Calculated properties

Formula  System  Functional  Shortest Hf-Mo distance from the solute [Å]  Bader charge of the Hf solute [e]  Voronoi volume of the Hf solute [Å³]
Hf-doped Σ13 (431)[1̄11] symmetric tilt grain boundary in bcc Mo  solute at its minimum-energy site, area per solute 1.01 nm²  DFT-r2SCAN  2.78  1.31  18.8